Simulation summary

1. AlGeTe (R-3m): DD-r2SCANH with spin-orbit coupling calculated energy band gap 1.3 eV
2. ZnBeTe2 (I-42d): r2SCAN+rVV10 shear modulus 33 GPa, tensile modulus 83 GPa
3. Mg2Ti3O8 (P6_3mc): DD-r2SCANH excess of the smallest direct bandgap over the fundamental bandgap at the DD-r2SCANH level 0.12 eV
4. Heusler ScPd2Al, neutral vacancy on the palladium sublattice (VPd), Pd-rich: DFT (r2SCAN) defect formation energy 1.5 eV
5. In17Al18SiP36 (Pm): r2SCANh mean atomic volume 23 Å^3/atom
6. (0001) Y5Sn3 surface (P6_3/mcm): DFT (r2SCAN) WF 2.6 eV
7. ScVO3 (Pnma): DFT (r2SCAN) K_0 202 GPa
8. La2NiGa (P21/m): DFT (r2SCAN) shear modulus 17 GPa, tensile modulus 47 GPa
9. (20-1) Ag2CdGeTe2Se2 surface (C2), slab: large: the study of adsorption in HSE06+D4 (starting from r2SCAN+rVV10's structures) CO adsorption energy (HSE06+D4) -0.50 eV
10. (21-30) Tc3Pd surface (P6_3/mmc): DFT (r2SCAN) surface formation energy 2.7 J m⁻²
11. ordered Mg0.125Zn0.875O2 (R-3): r2SCANh net magnetization 0.0 μB/atom
12. (10-10) TiReB surface (P-62m): DFT (r2SCAN) surface formation energy 2.8 J m⁻²
13. (210) CaGd2BeO5 surface (Pna2_1), slab: large: learned potential, on a structure that it relaxed and DFT didn't MLIP adsorption energy of OH at the MLIP-relaxed geometry, without DFT relaxation -0.45 eV
14. ordered Hf0.25Zr0.75O2 (P-1): DFT (r2SCAN) shear modulus 95 GPa, tensile modulus 244 GPa
15. Ta5Ge3 (P63/mcm): DFT (r2SCAN) ρ_calc 14.04 g/cm³, energy relative to the most stable decomposition products 100 meV/atom, cohesion energy 6.75 eV atom⁻¹, Fermi-level density of states 0.66 per eV per atom
16. hafnium tritelluride (P2_1/m): optB86b-vdW mean atomic volume 29 Å^3/atom